Simulation summary

## HfZrTiNi₂Pd₂As₄ in Pm
DFT (r2SCAN) results
DOS at the Fermi level: 0.12 per eV per atom